Formula	Symmetry	Method	ΔE_f per O atom (RPA) [eV]
scheelite-type BaWO4	-	derived from the RPA on formation and cohesion (on r2SCAN's orbitals)	-4.21
TaO	Pm-3m	derived from the RPA on formation and cohesion (on r2SCAN's orbitals)	-4.22
KInO2	R-3m	derived from the RPA on formation and cohesion (on r2SCAN's orbitals)	-3.70
Sr4HfO6	R-3c	derived from the RPA on formation and cohesion (on r2SCAN's orbitals)	-5.96
ZnGeO3 ilmenite	-	derived from the RPA on formation and cohesion (on r2SCAN's orbitals)	-3.07
ilmenite AgSbO3	R-3	derived from the RPA on formation and cohesion (on r2SCAN's orbitals)	-1.91
AgCdVO4	Cmcm	derived from the RPA on formation and cohesion (on r2SCAN's orbitals)	-2.88
double perovskite La2MgTiO6	-	derived from the RPA on formation and cohesion (on r2SCAN's orbitals)	-5.86